Computed values

Task: estimate the GGA-PBEsol result for the band of the bend of OH bonded to Zr (mixed with the torsion of OH bonded to Si; one mode per cell) at the reacting site after the step Zr-O-H* + HfCl4 → Zr-O-HfCl3* + HCl (earlier: ZrCl4 binds at O-H and loses Cl as HCl, then H2O replaces the grafted group's Cl with OH, releasing HCl (three times)) on hydroxylated (101) face of α-cristobalite SiO2 with 4.9 OH nm⁻² present as single silanols (supercell cross-section 1.6 nm²) (remark: such values missed their lab check in r2SCAN+rVV10; the product may have lower forms).
Answer: harmonic normal-mode frequency 484 cm-1

Task: estimate the r²SCAN result for a Zn atom (bonded to 3 O; to 4 O without the defect; 1.70 Å from the defect) at an O vacancy (charge 0; the missing O was bonded to 4 Zn; nearest metals Zn at 1.4 Å, Zn at 1.6 Å, Zn at 1.7 Å, Zn at 2.3 Å and Zn at 3.1 Å) in amorphous ternary oxide containing indium and zinc in a mole ratio of 1 to 2 (remark: not checked against measurements; a learned potential made the glass; with the core hole its sign may differ).
Answer: initial-state Zn 1s binding energy relative to the average for zinc in the defect-free film 0.88 eV and Zn 1s binding energy shift in the initial-state approximation, relative to the same atom without the defect 0.80 eV

Task: estimate the r²SCAN result for an O atom (bonded to 2 In and 1 Ga; 3.01 Å from the defect) at an O vacancy (charge 0; the missing O was bonded to 1 In and 2 Ga; nearest metals Ga at 1.5 Å, Ga at 1.7 Å, In at 2.7 Å, Ga at 3.3 Å and Zn at 3.6 Å) in amorphous In-Ga-Zn-O (In:Ga:Zn = 3:2:1) (remark: such values missed their lab check; a learned potential made the glass).
Answer: ¹⁷O quadrupolar coupling constant C_Q 4.53 MHz and η (EFG) 0.39

Task: estimate the r²SCAN result for an In atom (bonded to 5 O and 1 H; to 5 O without the defect; 1.97 Å from the defect) at interstitial H (charge -1; as H on metal; nearest metals Zn at 1.8 Å, In at 2.0 Å, Zn at 2.6 Å, Ga at 2.8 Å and Ga at 2.9 Å) in amorphous In-Ga-Zn-O (In:Ga:Zn = 1:3:2) (remark: such values missed their lab check, which had only other elements; a learned potential made the glass; usually not the lowest form at this charge).
Answer: ¹¹⁵In quadrupolar coupling constant C_Q 173 MHz and η (EFG) 0.59